Calculated properties

Calculations on cubic SnPb₃S₄ (space group Pm3̄m) with DFT-PBEsol (remark: doubtful: the cell and its end members may not have kept one structure) yield a formation energy referenced to the Fm3̄m phases of PbS and SnS of 5.809 meV per atom. Calculations on SnPbS2 (space group P4/mmm) with WC (remark: doubtful: it includes the strain energy of another functional's geometry) yield a formation energy referenced to the Fm3̄m phases of PbS and SnS of 7.914 meV per atom.